{"compound": "PbBiCuO2Te", "space_group": "P4/nmm", "method": "r2SCAN+rVV10", "shear modulus μ [GPa]": 24, "Young's modulus [GPa]": 63}
{"compound": "monoclinic Sc5NSe5", "space_group": "C2/m, monoclinic", "method": "GGA-PBEsol", "incompressibility [GPa]": 81}